First-principles data

HSE06 + spin-orbit coupling gives electrons in the conduction band of triclinic InPSe₃S (P1, no. 1) a Seebeck coefficient at 300 K (doping 1e+18 per cm³) of -481 μV/K, a Seebeck coefficient at 300 K (doping 1e+19 per cm³) of -286 μV/K, a Seebeck coefficient at 300 K (doping 1e+20 per cm³) of -116 μV/K and a Seebeck coefficient at 300 K (doping 1e+21 per cm³) of -41 μV/K. DFT-r2SCAN gives Pd<sub>7</sub>Ga<sub>3</sub> (C2/m) a mean on site force constant (Pd) of 128 N/m and a mean on site force constant (Ga) of 114 N/m. HSE06 + spin-orbit coupling predicts that CB electrons in AgCuInGaTe<sub>4</sub> (I-4) has a Seebeck coefficient at 600 K (doping 1e+18 per cm³) of -289 μV/K, a Seebeck coefficient at 600 K (doping 1e+19 per cm³) of -132 μV/K and a Seebeck coefficient at 600 K (doping 1e+20 per cm³) of -91 μV/K. DFT-r2SCAN predicts that SnSbO<sub>4</sub> (Cmmm) has a mean on site force constant (Sn) of 350 N/m, a mean on site force constant (Sb) of 346 N/m and a mean on site force constant (O) of 185 N/m.